Simulation summary

With r²SCAN, we obtain for the 193Ir Mössbauer effect in hexagonal Zr₃Ir₂PtZn₃ (No. 189) an Ir Mössbauer shift δ (w.r.t. Ir metal) of 1.92 mm/s. With r²SCAN, we obtain for the 193Ir Mössbauer spectrum of YTiTaIr2 (I-4m2) an Ir Mössbauer shift δ (w.r.t. Ir metal) of 2.77 mm/s.